ordered Sc0.125Al0.875N (Cm), barium replacing scandium, atomically ordered alloy
functional: DD-RSH-CAM
remark: this charge state isn't settled
nearest-neighbor Ba-N distance (charge state +3): 2.33 Å
Ba off-site displacement, q = +3: 0.04 Å

β-Si3N4, barium replacing silicon
functional: HSE06 hybrid DFT
nearest-neighbor Ba-N distance (charge state -1): 2.44 Å
Ba off-site displacement, q = -1: 2.27 Å
nearest-neighbor Ba-N distance (charge state -2): 2.42 Å
Ba off-site displacement, q = -2: 2.26 Å